Computed values

crystal  space group  system  theory  remark  result
MgMoSe₄  P2/c, no. 13  -  PET-OMAD-S (machine-learned potential)  -  GH 18.95 GPa; modulus of elasticity (Hill average) 50.90 GPa; Poisson's ratio from the Hill-averaged bulk and shear moduli 0.343; longitudinal sound velocity vl (polycrystalline) 3.866 km s⁻¹; shear sound speed (polycrystalline) 1.889 km s⁻¹; Debye characteristic temperature from elastic data 223.0 K
InGaSTe  P-3m1, no. 164  -1.5% biaxial strain parallel to (0001), zero out-of-plane strain  r²SCAN+D3(BJ)  doubtful: differences from other cells or methods may come from unequal k-meshes, smearings or other settings; without LO-TO splitting  highest-frequency Γ mode without LO–TO splitting 290 cm^-1
Sr₂CaTe₃  P-3m1, no. 164  -  M05  -  computed energy gap 3.3 eV
NiPtAl₂  Fm-3m, no. 225  -  DFT (LDA)  -  heat of formation -0.8 eV atom⁻¹
In₇P₆As  R3m, no. 160  -  PBEsol0  -  computed lowest direct bandgap 1.574 eV
LaZnSi  Pmmm, no. 47  -  DFT (PBEsol)  -  longitudinal sound velocity vl (polycrystalline) 5.202 km s⁻¹; shear sound speed (polycrystalline) 3.154 km s⁻¹; Debye characteristic temperature from elastic data 372.7 K
Ag₇Cu  Fm-3m, no. 225  -  MACE-MPA-0 (machine-learned potential)  -  wavenumber of the lowest-lying optical phonon at the Brillouin zone centre (negative if imaginary) 49.43 cm^-1
Li2H6PtO6  P-3  -  rVV10  -  average volume per atom 8 Å³/atom